DFT results

HgxZn1−xTe (x = 0.375)–MgSe1−xTex (x = 0.5625) heterointerface, (001) orientation, at the in-plane lattice constant of MgS0.25Te0.75; HSE06 + SOC; conduction band lineup (MgSe0.4375Te0.5625 measured from Hg0.375Zn0.625Te) 0.781 eV; valence band lineup (Hg0.375Zn0.625Te measured from MgSe0.4375Te0.5625) 1.101 eV; calculated bandgap of Hg0.375Zn0.625Te 0.973 eV; calculated bandgap of MgSe0.4375Te0.5625 2.856 eV
Pnma LaScO3(100) on R3m BaTiO3(11-20); r2SCAN+rVV10 with HSE06 band edges; valence band lineup (LaScO3 measured from BaTiO3) -0.04 eV; conduction band lineup (LaScO3 measured from BaTiO3) 2.13 eV
F-43m BeTe(110)/F-43m SiGe(110), lattice match 2; r2SCAN+rVV10 with dielectric-dependent hybrid r2SCAN band edges (remark: this method missed its lab check); valence band lineup (BeTe measured from SiGe) -0.84 eV; conduction band lineup (BeTe measured from SiGe) 0.87 eV
1L-WSeTe/1L-WSe2; r2SCAN+rVV10 with HSE06 band edges (remark: this method failed a lab check: barrier for holes); valence band lineup (WSe2 measured from WSeTe) -0.539 eV